{"formula": "Ag3Cu4", "sg": "R3", "xc": "r2SCAN", "cell length a [angstrom]": 7.158, "unit cell dimension c [angstrom]": 6.648}
{"formula": "Ca2AuGe2", "sg": "C2/m, monoclinic", "xc": "r2SCAN", "cell length a [angstrom]": 10.73, "length of lattice vector b [angstrom]": 4.458, "unit cell dimension c [angstrom]": 10.78, "ρ [g/cc]": 6.192, "average nearest-neighbor distance [angstrom]": 2.770, "∠(a, c) of the conventional cell [°]": 118.5}
{"formula": "ordered GaAs0.5Sb0.5", "sg": "P1, triclinic", "case": "tin substitutional on gallium (Sn(Ga)) (site 4 of 4), 1 out of 16", "xc": "r2SCAN", "cell length a [angstrom]": 4.216, "length of lattice vector b [angstrom]": 7.242, "unit cell dimension c [angstrom]": 7.310, "mean distance between the dopant and its 4 nearest neighbours [angstrom]": 2.757, "change in average atomic volume [%]": 2.438}
{"formula": "TiNb3Ga2", "case": "slab model of the (010) surface, ~13 Å thick, indexed on the ordered crystal's axes", "xc": "PBEsol", "cell length a [angstrom]": 3.561, "length of lattice vector b [angstrom]": 4.212, "average nearest-neighbor distance [angstrom]": 2.739, "thickness excluding van der Waals radii [angstrom]": 10.68}
{"formula": "Ba4PdZn3", "sg": "Pmm2, orthorhombic", "case": "indium substitutional on zinc (In(Zn)) (site 3 of 3), 1 out of 12", "xc": "r2SCAN", "cell length a [angstrom]": 4.742, "length of lattice vector b [angstrom]": 4.810, "unit cell dimension c [angstrom]": 12.28, "mean distance between the dopant and its 2 nearest neighbours [angstrom]": 2.813, "change in average atomic volume [%]": 1.073}
{"formula": "Pd8In", "sg": "I4/mmm, tetragonal", "xc": "r2SCAN", "cell length a [angstrom]": 8.389, "unit cell dimension c [angstrom]": 3.927, "ρ [g/cc]": 11.61, "average nearest-neighbor distance [angstrom]": 2.776, "shortest interatomic distance [angstrom]": 2.774}
{"formula": "PdCuAu6", "sg": "I4/mmm, tetragonal", "xc": "r2SCAN", "remark": "doubtful: the k-mesh, or the interpolation on it, may be too coarse", "cell length a [angstrom]": 3.996, "unit cell dimension c [angstrom]": 16.57}
{"formula": "CoHfF6", "sg": "Fm-3m, cubic", "xc": "r2SCAN", "cell length a [angstrom]": 8.028}
{"formula": "YZrBi", "sg": "P4/nmm, tetragonal", "xc": "r2SCAN", "cell length a [angstrom]": 4.366, "unit cell dimension c [angstrom]": 8.390, "ρ [g/cc]": 8.078, "average nearest-neighbor distance [angstrom]": 3.126, "shortest interatomic distance [angstrom]": 3.088}
{"formula": "YZrCu4Si4", "sg": "P4/mmm, tetragonal", "case": "iron substitutional on copper (Fe(Cu)), Fe doping level: 12.5%", "xc": "PBEsol", "cell length a [angstrom]": 3.830, "unit cell dimension c [angstrom]": 9.930, "mean distance between the dopant and its 4 nearest neighbours [angstrom]": 2.265, "change in average atomic volume [%]": -0.365}
{"formula": "HgSe", "sg": "Cmc21", "xc": "PBEsol", "cell length a [angstrom]": 4.341, "length of lattice vector b [angstrom]": 7.505, "unit cell dimension c [angstrom]": 7.088, "ρ [g/cc]": 8.041, "average nearest-neighbor distance [angstrom]": 2.653, "mean bond length at the Se site for 4-fold coordination [angstrom]": 2.657, "experimental value": "HgSe (tiemannite, F-43m): density = 8.26 g/cm³ (given as specific gravity of mineral)"}
{"formula": "YSc4In3N8", "sg": "P2/m", "xc": "r2SCAN", "cell length a [angstrom]": 7.919, "length of lattice vector b [angstrom]": 3.273, "unit cell dimension c [angstrom]": 8.033}